{"formula": "SrCoGe", "sg": "I41md", "case": "(105) surface", "xc": "r²SCAN", "surface formation energy [J/m2]": 0.86}
{"formula": "Li2NiMo3N6", "sg": "P63/mcm", "case": "double counting: fixed, bands: r2scan, kelvin: 600", "xc": "r2SCAN+DMFT at 600 K with a fixed double counting, paramagnetic", "DMFT bandgap Eg in the PM phase [eV]": 0.0, "m*/m_DFT from DMFT": 1.50, "linear specific-heat coefficient γ (DMFT, per f.u.) [mJ/(mol K²)]": 5.2, "maximum single-axis long-lived local moment of the paramagnetic phase from DMFT [μB]": 0.40, "largest DMFT instantaneous on-site magnetic moment (z component) [μB]": 1.66}